crystal & space group & case & method & remark & highest zone-center phonon [cm-1] \\
\hline
BiCu$_3$Te$_4$ & P-43m & - & MACE-MPA-0 (machine-learned potential) & without LO-TO splitting & 159 \\
RbUO3 & Pm-3m & - & LDA+U & doubtful; without LO-TO splitting & 489 \\
Rh5Ni3 & Cmmm & - & MACE-MPA-0 (machine-learned potential) & without LO-TO splitting & 215 \\
AuPtSn$_6$ & R-3 & - & PET-OMAD-S (machine-learned potential) & without LO-TO splitting & 173 \\
GeHfTa & I4/mmm & - & HSE12s & without LO-TO splitting & 241 \\
TaTiCoIn & P4mm & - & PET-OMat-S (machine-learned potential) & without LO-TO splitting & 231 \\
V2Ir3Ag & P4/mmm & - & PET-OMAD-S (machine-learned potential) & without LO-TO splitting & 285 \\
Cd$_4$SSe$_2$Te & I-4m2 & - & PET-MAD-S 1.6 (machine-learned potential) & without LO-TO splitting & 206 \\
AuF$_6$I & Fm-3m & - & optB88-vdW & without LO-TO splitting & 425 \\
CaO$_5$Pb$_4$ & I4/m & - & DFT-PBEsol & without LO-TO splitting & 514 \\
NaBrF6 & R-3m & - & DFT-PBEsol & without LO-TO splitting & 563 \\
PdS$_2$Ti & P-6m2 & - & DFT-PBEsol & without LO-TO splitting & 489 \\
BrH$_2$La & R-3m & - & PET-OMAD-S+D3(BJ) (machine-learned potential) & without LO-TO splitting & 1082 \\
In4Al2SbAs5 & P3m1 & - & PET-OMat-S+D3(BJ) (machine-learned potential) & without LO-TO splitting & 347 \\
AlV4Mo5 & P4/mmm & - & PET-OMAD-S (machine-learned potential) & without LO-TO splitting & 317 \\
In$_2$Ir$_2$MgNiZr$_3$ & Amm2 & - & DFT-PBEsol & without LO-TO splitting & 319 \\
H$_5$Na$_2$Sc & P4/mmm & - & N12 & without LO-TO splitting & 1936 \\
BaCu$_2$Rh$_3$ & P6/mmm & - & DFT-HSE06 & without LO-TO splitting & 250 \\
C$_{46}$H$_{26}$Br$_6$N$_8$O$_{12}$ & P-1 & at 1.5 GPa & HSE06+D3(BJ) & without LO-TO splitting & 3424 \\
Co2Ni3Cu2Al7 & Amm2 & - & MACE-MPA-0 (machine-learned potential) & without LO-TO splitting & 342 \\
CdS$_4$Zn & P2$_1$/c & - & SevenNet-l3i5 (machine-learned potential) & without LO-TO splitting & 499 \\
AgGaIrZn & F-43m & - & PET-OMat-S (machine-learned potential) & without LO-TO splitting & 165 \\
Al$_5$Co$_6$Ta & Cmmm & - & EAM (force field) & without LO-TO splitting & 322 \\
MoO$_6$W & P4mm & -1% biaxial strain in the (001) plane & DFT-PBEsol & without LO-TO splitting & 1042 \\
Sc2Ti2BiSb & I4mm & - & SevenNet-0 (machine-learned potential) & without LO-TO splitting & 198 \\
Fe$_3$MnNi$_3$ & R3m & - & SevenNet-0 (machine-learned potential) & without LO-TO splitting & 342 \\
Fe8GaC4 & I4/m & - & MACE-MPA-0 (machine-learned potential) & without LO-TO splitting & 556 \\
Ni$_6$SbSi & P4/mmm & - & MACE-MPA-0 (machine-learned potential) & without LO-TO splitting & 285 \\
Co$_2$Fe$_2$Si & R-3m & - & DFT-r2SCAN & without LO-TO splitting & 338 \\
CdKO$_2$Rb & I4mm & - & DFT-PBEsol & without LO-TO splitting & 630 \\
CSiSnV & Pmm2 & - & PET-OMat-S (machine-learned potential) & without LO-TO splitting & 692 \\
SSeTi & - & ultrathin sheet, +4% uniaxial strain in its plane, at right angles to a shortest lattice vector, other dimensions held & DFT-PBEsol & without LO-TO splitting & 354 \\